[B3PW91] Cd2MgZn3S6 (Pm) (remark: doubtful: it includes the strain energy of another functional's geometry): formation energy referenced to the R3m phases of CdZn2S3 and CdMg2S3 = 2.807 meV atom⁻¹